ScFe3Pt3P4 [Amm2], spins ferromagnetic by DFT-r2SCAN => net magnetic moment μ 0.21 μB/atom